DFT results

Task: estimate the SevenNet-l3i5 (machine-learned potential) result for CaRuPb2O6 (space group R-3, No. 148).
Answer: elastic tensor component C44 35.25 GPa, Poisson's ratio (Voigt–Reuss–Hill average) 0.328, polycrystalline P-wave velocity 4.440 km/s, polycrystalline transverse sound velocity 2.245 km/s and Debye temperature derived from elastic moduli 307.6 K

Task: estimate the PET-MAD-S 1.6 (machine-learned potential) result for Zn8S5Te3 (space group P3m1).
Answer: elastic tensor component C44 24.91 GPa, Poisson's ratio (Voigt–Reuss–Hill average) 0.295, polycrystalline P-wave velocity 4.559 km/s, polycrystalline transverse sound velocity 2.456 km/s and Debye temperature derived from elastic moduli 287.9 K

Q: What does PBEsol give for ScMnCo4 (space group F-43m)?
A: The elastic tensor component C44 is 77.57 GPa, the max. Γ phonon freq. (computed cell) is 382.3 cm^-1, the largest local spin magnetic moment μ_spin is 3.536 Bohr magnetons, the Poisson's ratio (Voigt–Reuss–Hill average) is 0.341, the polycrystalline P-wave velocity is 5.718 km/s and the polycrystalline transverse sound velocity is 2.812 km/s.

Q: What does PET-OMAD-S (machine-learned potential) give for ScAu5 (space group P4/mmm)?
A: The elastic tensor component C44 is 41.92 GPa and the Poisson's ratio (Voigt–Reuss–Hill average) is 0.398.

Q: What does PET-MAD-S 1.6 (machine-learned potential) give for AlB4N5 (space group I-4m2, No. 119)?
A: The elastic tensor component C44 is 300.4 GPa, the Poisson's ratio (Voigt–Reuss–Hill average) is 0.165, the empirically predicted hardness HV is 41.35 GPa, the polycrystalline P-wave velocity is 13.99 km/s, the polycrystalline transverse sound velocity is 8.863 km/s and the Debye temperature derived from elastic moduli is 1541 K.

Q: What does PET-OMAD-S (machine-learned potential) give for Ti4C2AsP (space group P-6m2, No. 187)?
A: The elastic tensor component C44 is 166.4 GPa, the Poisson's ratio (Voigt–Reuss–Hill average) is 0.247, the polycrystalline P-wave velocity is 7.775 km/s, the polycrystalline transverse sound velocity is 4.504 km/s and the Debye temperature derived from elastic moduli is 640.3 K.

Task: estimate the PET-OMat-S (machine-learned potential) result for AgIn2PSe2 (space group I-4m2, No. 119).
Answer: elastic tensor component C44 24.72 GPa, Poisson's ratio (Voigt–Reuss–Hill average) 0.327, polycrystalline P-wave velocity 3.768 km/s, polycrystalline transverse sound velocity 1.911 km/s and Debye temperature derived from elastic moduli 209.7 K

Q: What does MACE-MPA-0 (machine-learned potential) give for Ta4InC2P (space group P-6m2)?
A: The elastic tensor component C44 is 106.5 GPa, the Poisson's ratio (Voigt–Reuss–Hill average) is 0.285, the polycrystalline P-wave velocity is 5.345 km/s, the polycrystalline transverse sound velocity is 2.931 km/s and the Debye temperature derived from elastic moduli is 398.2 K.

Q: What does MACE-MPA-0 (machine-learned potential) give for BeCu2SnTe4 (space group I-4)?
A: The elastic tensor component C44 is 28.55 GPa, the Poisson's ratio (Voigt–Reuss–Hill average) is 0.305, the polycrystalline P-wave velocity is 3.666 km/s, the polycrystalline transverse sound velocity is 1.943 km/s and the Debye temperature derived from elastic moduli is 213.4 K.

Task: estimate the PET-MAD-S 1.6 (machine-learned potential) result for CaAl2B2O7 (space group R32, No. 155).
Answer: elastic tensor component C44 14.26 GPa, Poisson's ratio (Voigt–Reuss–Hill average) 0.352, polycrystalline P-wave velocity 7.899 km/s, polycrystalline transverse sound velocity 3.779 km/s and Debye temperature derived from elastic moduli 536.7 K

Q: What does MACE-MPA-0 (machine-learned potential) give for MnCu8 (space group I4/mmm, No. 139) (remark: not the ground state)?
A: The elastic tensor component C44 is 79.80 GPa, the Poisson's ratio (Voigt–Reuss–Hill average) is 0.336, the polycrystalline P-wave velocity is 4.767 km/s, the polycrystalline transverse sound velocity is 2.369 km/s and the Debye temperature derived from elastic moduli is 342.6 K.

Task: estimate the PET-MAD-S 1.6 (machine-learned potential) result for PbGe7 (space group P3m1).
Answer: elastic tensor component C44 26.25 GPa, Poisson's ratio (Voigt–Reuss–Hill average) 0.266, polycrystalline P-wave velocity 4.009 km/s, polycrystalline transverse sound velocity 2.265 km/s and Debye temperature derived from elastic moduli 255.5 K

Q: What does HISS give for HfTiVN3 (space group P3m1, No. 156)?
A: The elastic tensor component C44 is 167.7 GPa, the Poisson's ratio (Voigt–Reuss–Hill average) is 0.393, the polycrystalline P-wave velocity is 6.279 km/s, the polycrystalline transverse sound velocity is 2.637 km/s and the Debye temperature derived from elastic moduli is 411.2 K.

Task: estimate the PET-OMAD-S (machine-learned potential) result for MgCu2GeTe4 (space group I-42m, No. 121).
Answer: elastic tensor component C44 23.03 GPa, max. Γ phonon freq. (computed cell) 255.5 cm^-1, Poisson's ratio (Voigt–Reuss–Hill average) 0.339, polycrystalline P-wave velocity 3.644 km/s, polycrystalline transverse sound velocity 1.797 km/s and Debye temperature derived from elastic moduli 197.8 K

Task: estimate the PET-OMat-S (machine-learned potential) result for MnPd5 (space group P-62m, No. 189) (remark: not the ground state).
Answer: elastic tensor component C44 44.22 GPa, Poisson's ratio (Voigt–Reuss–Hill average) 0.355, polycrystalline P-wave velocity 4.540 km/s, polycrystalline transverse sound velocity 2.155 km/s and Debye temperature derived from elastic moduli 291.4 K

Task: estimate the PET-OMAD-S (machine-learned potential) result for In2Ga2AlSb5 (space group R3m).
Answer: elastic tensor component C44 20.16 GPa, Poisson's ratio (Voigt–Reuss–Hill average) 0.274, empirically predicted hardness HV 3.478 GPa, polycrystalline P-wave velocity 3.712 km/s, polycrystalline transverse sound velocity 2.070 km/s and Debye temperature derived from elastic moduli 218.3 K

Task: estimate the PET-OMat-S (machine-learned potential) result for YAuSi (space group P-62m, No. 189).
Answer: elastic tensor component C44 54.51 GPa, Poisson's ratio (Voigt–Reuss–Hill average) 0.311, polycrystalline P-wave velocity 4.178 km/s, polycrystalline transverse sound velocity 2.187 km/s and Debye temperature derived from elastic moduli 269.1 K

Task: estimate the PET-OMat-S (machine-learned potential) result for YSc2In3N6 (space group P3m1, No. 156).
Answer: elastic tensor component C44 79.90 GPa, Poisson's ratio (Voigt–Reuss–Hill average) 0.259, polycrystalline P-wave velocity 6.671 km/s, polycrystalline transverse sound velocity 3.803 km/s and Debye temperature derived from elastic moduli 538.0 K

Task: estimate the r²SCAN result for B2 CoGa (space group Pm-3m).
Answer: elastic tensor component C44 124.7 GPa, Poisson's ratio (Voigt–Reuss–Hill average) 0.319, polycrystalline P-wave velocity 5.795 km/s, polycrystalline transverse sound velocity 2.988 km/s and Debye temperature derived from elastic moduli 441.3 K

Task: estimate the SevenNet-l3i5 (machine-learned potential) result for Nb4WCr (space group P4/mmm, No. 123).
Answer: elastic tensor component C44 20.64 GPa, Poisson's ratio (Voigt–Reuss–Hill average) 0.430, polycrystalline P-wave velocity 4.871 km/s, polycrystalline transverse sound velocity 1.706 km/s and Debye temperature derived from elastic moduli 224.9 K

Q: What does MACE-MPA-0 (machine-learned potential) give for YInSbAsO8 (space group I-4m2, No. 119)?
A: The elastic tensor component C44 is 44.11 GPa, the Poisson's ratio (Voigt–Reuss–Hill average) is 0.344, the polycrystalline P-wave velocity is 6.040 km/s, the polycrystalline transverse sound velocity is 2.949 km/s and the Debye temperature derived from elastic moduli is 410.7 K.

Task: estimate the MACE-MPA-0 (machine-learned potential) result for BaCa2Al (space group P4/mmm).
Answer: elastic tensor component C44 14.49 GPa, Poisson's ratio (Voigt–Reuss–Hill average) 0.229, polycrystalline P-wave velocity 3.620 km/s, polycrystalline transverse sound velocity 2.147 km/s and Debye temperature derived from elastic moduli 211.6 K

Task: estimate the HSE06 result for TaRhCoCu (space group F-43m, No. 216).
Answer: elastic tensor component C44 127.4 GPa and Poisson's ratio (Voigt–Reuss–Hill average) 0.354

Task: estimate the PET-OMat-S (machine-learned potential) result for CuCo5 (space group P-62m, No. 189).
Answer: elastic tensor component C44 70.02 GPa, Poisson's ratio (Voigt–Reuss–Hill average) 0.299, polycrystalline P-wave velocity 5.642 km/s, polycrystalline transverse sound velocity 3.022 km/s and Debye temperature derived from elastic moduli 452.4 K

Q: What does EAM (force field) give for MgCu5 (space group P-62m, No. 189)?
A: The elastic tensor component C44 is 28.11 GPa, the Poisson's ratio (Voigt–Reuss–Hill average) is 0.411, the polycrystalline P-wave velocity is 4.404 km/s, the polycrystalline transverse sound velocity is 1.712 km/s and the Debye temperature derived from elastic moduli is 239.0 K.

Task: estimate the PBEsol result for ScTiZn4Al2 (space group P4/mmm).
Answer: elastic tensor component C44 66.97 GPa and largest local spin magnetic moment μ_spin 0.322 Bohr magnetons

Q: What does MACE-MPA-0 (machine-learned potential) give for La2PtAl3 (space group R-3m, No. 166)?
A: The elastic tensor component C44 is 43.01 GPa, the Poisson's ratio (Voigt–Reuss–Hill average) is 0.283, the polycrystalline P-wave velocity is 4.202 km/s, the polycrystalline transverse sound velocity is 2.310 km/s and the Debye temperature derived from elastic moduli is 276.2 K.

Q: What does PET-MAD-S 1.6 (machine-learned potential) give for Hf2Ir (space group I4/mmm, No. 139)?
A: The elastic tensor component C44 is 85.12 GPa, the Poisson's ratio (Voigt–Reuss–Hill average) is 0.342, the polycrystalline P-wave velocity is 3.567 km/s, the polycrystalline transverse sound velocity is 1.747 km/s and the Debye temperature derived from elastic moduli is 220.1 K.

Task: estimate the PET-OMat-S (machine-learned potential) result for Li2BaSbP (space group I4mm, No. 107) (remark: doubtful: the cell is unstable against strain in DFT).
Answer: elastic tensor component C44 28.41 GPa, Poisson's ratio (Voigt–Reuss–Hill average) 0.138, polycrystalline P-wave velocity 4.331 km/s, polycrystalline transverse sound velocity 2.807 km/s and Debye temperature derived from elastic moduli 318.1 K

Task: estimate the HSE06 result for HfZrMoCu (space group F-43m, No. 216).
Answer: elastic tensor component C44 64.60 GPa, Poisson's ratio (Voigt–Reuss–Hill average) 0.321, polycrystalline P-wave velocity 4.750 km/s, polycrystalline transverse sound velocity 2.440 km/s and Debye temperature derived from elastic moduli 312.0 K

Q: What does Stillinger-Weber (force field) give for CdHg3Zn4Se8 (space group P3m1)?
A: The elastic tensor component C44 is 19.34 GPa, the Poisson's ratio (Voigt–Reuss–Hill average) is 0.319, the polycrystalline P-wave velocity is 3.732 km/s, the polycrystalline transverse sound velocity is 1.925 km/s and the Debye temperature derived from elastic moduli is 218.7 K.

Q: What does PET-OMat-S (machine-learned potential) give for TlAlNAs (space group R3m, No. 160)?
A: The elastic tensor component C44 is 8.38 GPa, the Poisson's ratio (Voigt–Reuss–Hill average) is 0.384, the polycrystalline P-wave velocity is 3.454 km/s, the polycrystalline transverse sound velocity is 1.500 km/s and the Debye temperature derived from elastic moduli is 187.8 K.